DFT results

| Compound | Space group | System | Method | Result |
|---|---|---|---|---|
| Pt₂BaAsSb | P2₁/m | - | PET-OMAD-S (machine-learned potential) | enthalpy of formation -0.80 eV per atom |
| CsIO₃ | Pmn2₁ | (100) surface plane, slab thickness = 13.1 Å | r2SCAN+rVV10 | VBM depth below vacuum 6.28 eV |
| Ga₉ScY₂ | P4/mmm | neutral Y vacancy defect, calculated in a cell of 48 atoms | hybrid DFT (HSE06) | average DOS within approximately ±0.4 eV of the Fermi level 0.334 states/eV per atom |
| Cu3NiTeSe3 | R3m | - | PBEsol+DMFT | calculated energy gap 0.00 eV |